Calculated properties

## NbVO5 (100) surface (Pnma), O-terminated, with V beneath
DFT (r2SCAN) results
surface relaxation Δz of the outer O atoms (relative to the slab center, outward positive): -0.17 Å

## SrLaCrO4 (100) surface (I4mm), SrLaCrO4-terminated, with SrLaCrO4 beneath, from the bulk band edges
r2SCAN+U results
valence band maximum below the vacuum level: 3.45 eV

## cuprite Cu2O, interstitial P diffusion, q = +1
DFT (r2SCAN) results
remark: At the highest saddle the closed shell isn't the lowest electronic state
migration energy (E_m) for three-dimensional transport: 1.48 eV

## beta-Ga2O3 (C2/m), V_Ga–H_i pair
PBE0 results
remark: v_Ga–H_i(+2) can rearrange into a lower defect; the host may rearrange around v_Ga–H_i(+2); the host may rearrange around v_Ga–H_i(+1); v_Ga–H_i can rearrange into a lower defect
(2+/+) thermodynamic transition level above the valence band edge: 1.34 eV

## MgMoTeO6 (P21212), F on O's site, site 4c at 0.22 0.67 0.11
r2SCAN+rVV10 with HSE06 band edges results
full width at half maximum of the emission band at room temperature for hole capture at charge 0: 0.64 eV

## HgPbP14 (Pnma), O_P center, 8d site (0.14, 0.05, 0.14)
r2SCAN with HSE06 band edges results
0–0 transition energy for hole capture starting from charge state -1: 1.05 eV
Franck–Condon relaxation energy on hole trapping by the -1 charge state: 0.74 eV

## ZnC4O4·2H2O (C2/c), neutral V_Zn center, under zinc-rich conditions
DFT (r2SCAN) results
ΔE_f: 7.07 eV

## NaBr·2H2O (001) surface (P21/c), H-terminated, with H, O, H (out of BrHO), H, BrO (out of BrHO) and Na beneath
r2SCAN+rVV10 results
energy of filled surface states above the top of the valence band: 0.88 eV
mean in-plane tensile surface stress: 0.3 N/m

## Y0.5Sc0.5VO4 (I41/amd), disordered solid solution
hybrid DFT (HSE06) results
theoretical E_gap with SO coupling: 4.29 eV
theoretical E_g bowing factor: 0.13 eV

## HfSiO4 (I41/amd), Si on Hf's site next to a vacancy of Hf
hybrid DFT (HSE06) results
remark: the host may rearrange around Si_Hf–v_Hf(+2); another spin is within 0.1 eV
μ_spin(q = +2): 4 Bohr magnetons

## Cr5Se8 (C2/m), (20-1) surface, ending in half a plane of Cr over 3 Se
DFT (r2SCAN) results
atom-projected moment m of the Cr atoms closest to the surface: 3.31 Bohr magnetons

## CaSb2F8 (20-1) surface (C2/m), F-terminated, with F and 2 F beneath, from the bulk band edges
hybrid DFT (HSE06) results
E_vac − E_CBM: 2.77 eV

## Zn4B6O13 (I-43m), C_O center, 2a site at (0, 0, 0)
hybrid DFT (HSE06) results
remark: further charges may be stable
acceptor ionization energy (0/-): 2.53 eV
(0/-) thermodynamic transition level below the conduction band edge: 2.95 eV
(-/2-) thermodynamic transition level above the valence band edge: 4.06 eV
(-/2-) thermodynamic transition level below the conduction band edge: 1.42 eV

## BaGaGe (P63/mmc), (0001) surface, ending in half a plane of Ba over Ge
DFT (r2SCAN) results
surface energy γ: 0.91 J/m²

## Cu2MgSiS4 (I-42m), P on Si's site
r2SCAN with HSE06 band edges results
0–0 transition energy for hole capture starting from charge state 0: 1.76 eV
Franck–Condon relaxation energy on hole trapping by the 0 charge state: 0.47 eV
average vibrational quantum for hole capture by a center of charge 0: 34 meV
S (Huang–Rhys, lower bound) for h⁺ capture at q = 0: 13.7
classical activation energy for non-radiative capture of a hole by the defect with charge 0: 0.88 eV
PL band maximum ħω_max for radiative capture of a VBM hole in charge state 0: 1.29 eV

## Ba2MgAs2 (Cmc21), (130) surface, ending in Ba over Mg, from the bulk band edges
r2SCAN+rVV10 results
valence band maximum below the vacuum level: 3.07 eV

## V0.75Sc0.25N (Fm-3m), disordered solid solution
DFT (r2SCAN) results
average magnitude of the local V spin moment (atomic spheres): 1.11 Bohr magnetons

## L12 TaRh3 (111) surface, TaRh3-terminated, with TaRh3 beneath
DFT (r2SCAN) results
E_vac − E_F: 4.93 eV

## α-quartz SiO2, interstitial Be diffusion, q = +2
hybrid DFT (HSE06) results
remark: this method missed its lab check
[0 0 1] migration barrier: 0.50 eV

## HoMn2Ge2 (I4/mmm), (103) surface, ending in Mn over Ge
DFT (r2SCAN) results
surface energy γ: 1.02 J/m²

## wurtzite AlN (P63mc), Pt_i center
r2SCAN with HSE06 band edges results
remark: further charges may be stable
emission FWHM at room temperature for electron capture in charge state +1: 0.59 eV

## zinc-blende CdTe, Cr_Cd center
r2SCAN+rVV10 with HSE06 band edges results
emission FWHM at room temperature for electron capture in charge state +1: 0.23 eV

## AgVP2S6 (P2/c), (100) surface, ending in S over 2 S
r2SCAN+rVV10 results
theoretical energy gap at the surface: 0.45 eV

## I-Cu2WS4 (I-42m), W on S's site
hybrid DFT (HSE06) results
(-/2-) thermodynamic transition level below the conduction band edge: 0.02 eV

## stannite Cu2ZnSiTe4, V_Zn center
r2SCAN+rVV10 with HSE06 band edges results
remark: further charges may be stable
acceptor ionization energy (0/-): 0.04 eV
(0/-) thermodynamic transition level below the conduction band edge: 0.99 eV
(-/2-) thermodynamic transition level above the valence band edge: 0.16 eV
(-/2-) thermodynamic transition level below the conduction band edge: 0.87 eV

## CuZn2AlSe4 (I-42m), Co on Zn's site
r2SCAN with HSE06 band edges results
full width at half maximum of the emission band at room temperature for hole capture at charge -1: 0.24 eV

## SrMgSbF (102) surface (P4/nmm), MgF-terminated, with Sb beneath, from the bulk band edges
hybrid DFT (HSE06) results
valence band maximum below the vacuum level: 4.16 eV

## Sr2GeO4 (P21/c), (001) surface, ending in SrO over O
DFT (r2SCAN) results
surface energy γ: 0.83 J/m²

## Y3Ag2Zn9 (001) surface (Immm), terminated by 2 Zn, with 2 Zn and Y beneath and, on the other side, YAg2Zn-terminated, with 2 Zn beneath
DFT (r2SCAN) results
mean specific surface energy: 1.28 J/m²
mean direction-averaged surface stress (tensile positive): 0.6 N/m

## Cd4BeS5 (I-4), interstitial S
r2SCAN with HSE06 band edges results
number of unpaired electrons in the +2 charge state: 0.00
number of unpaired electrons in the +1 charge state: 1
number of unpaired electrons in the 0 charge state: 0.00

## TbIrGe2 (100) surface (Immm), TbIrGe2-terminated, with TbIrGe2 beneath
DFT (r2SCAN) results
E_vac − E_F: 4.29 eV

## Cu2HgSiTe3S (Cm), Te vacancy, site 2a at 0.64 0 0.19
r2SCAN+rVV10 with HSE06 band edges results
0–0 transition energy for hole capture starting from charge state -1: 0.57 eV
Franck–Condon relaxation energy on hole trapping by the -1 charge state: 0.13 eV
average vibrational quantum for hole capture by a center of charge -1: 19 meV
classical activation energy for non-radiative capture of a hole by the defect with charge -1: 0.36 eV
PL band maximum ħω_max for radiative capture of a VBM hole in charge state -1: 0.44 eV
full width at half maximum of the emission band at room temperature for hole capture at charge -1: 0.20 eV